{"formula": "Li2Mg(CO3)2", "sg": "P-1", "xc": "r2SCAN+rVV10", "atomic volume [Å^3/atom]": 9.2}
{"formula": "Be₃HCl₅", "sg": "Cc", "xc": "r2SCAN+rVV10", "atomic volume [Å^3/atom]": 21.1}